Cu2ZrCl6 in R3; rVV10; bulk modulus: 20 GPa
Mg4SnS3Se2 in Imm2; LDA (remark: doubtful: it includes the strain energy of another functional's geometry); formation enthalpy: -1.15 eV/atom